Simulation summary

According to r2SCAN meta-GGA, a (112̄0)-oriented surface of rhombohedral SnGe₄S₂Se₃ (space group R3m, no. 160) (5.9 Å film) (remark: doubtful: the cells may differ in a second way, such as a distortion that only some of them made, so their differences needn't come from the stated change) has a CBM depth below vacuum of 4.12 eV.

At the HSE12 level, a (100)-oriented surface of orthorhombic strontium dioxide (space group Cmcm, no. 63) (5.2 Å film) shows a CBM depth below vacuum of 0.97 eV.

According to HSE12, a (112̄0)-oriented surface of rhombohedral In₄AlN₂As₃ (space group R3m, no. 160) (7.8 Å film) (remark: doubtful: this k-mesh is coarse for a metal) has a CBM depth below vacuum of 4.32 eV.

At the r2SCAN+D3(BJ) level, an ultrathin sheet of monoclinic Hf₅S₈Se₂ (space group C2/m, no. 12) (2 layers) shows a CBM depth below vacuum of 5.07 eV.

According to DFT (PBEsol), a (100)-oriented surface of tetragonal PbCdZn₂Se₄ (space group I4̄, no. 82) (12.2 Å film) (remark: doubtful: the cells may differ in a second way, such as a distortion that only some of them made, so their differences needn't come from the stated change) has a CBM depth below vacuum of 4.30 eV.

At the r2SCAN meta-GGA level, a (010)-oriented surface of monoclinic Mg₂Cd₂HgS₅ (space group Cm, no. 8) (8.2 Å film) shows a CBM depth below vacuum of 3.98 eV.

At the DFT-LDA level, a (100)-oriented surface of triclinic RbICl (space group P1̄, no. 2) (18.3 Å film) shows a CBM depth below vacuum of 3.77 eV.

According to r2SCAN meta-GGA, a (112̄0)-oriented surface of hexagonal Ba₂AgAuAs₂ (space group P6̄m2, no. 187) (4.5 Å film) has a CBM depth below vacuum of 2.45 eV.

At the r2SCAN+SOC level, a (100)-oriented surface of orthorhombic GaB₂P₃ (space group Imm2, no. 44) (6.7 Å film) shows a CBM depth below vacuum of 4.84 eV.

At the HSE06 hybrid DFT level, a (110)-oriented surface of cubic LaNiBi (space group F4̄3m, no. 216) (4.7 Å film) shows a CBM depth below vacuum of 2.38 eV.

At the HSE06 hybrid DFT level, the (11-20) surface of MgCdSSe (space group P3m1) (8.3 Å film) shows a CBM depth below vacuum of 3.58 eV.

According to DFT-LDA, the (110) surface of Pb4GeSe5 (space group I4) (13.4 Å film) has a CBM depth below vacuum of 3.82 eV.